First-principles data

Crystal, System, Method, Remark, Harmonic wavenumber (intensity-weighted mean) [cm-1], Harmonic wavenumber with D in place of H [cm-1]
alpha-cristobalite SiO2 (101) surface carrying 4.9 × 10¹⁴ single silanols/cm², "band of the O-H stretch of weakly hydrogen-bonded OH bonded to Si (the lower in wavenumber of 2 such; 4 modes per cell) at the reacting site after the step O-MoOCl3* + NH3 → O-MoOCl2(NH2)* + HCl (earlier: MoOCl4 binds at O-H and loses Cl as HCl), 1.6 nm² cell", r²SCAN+rVV10, such values missed their lab check in r2SCAN+rVV10; the product may have lower forms, 3700, 2695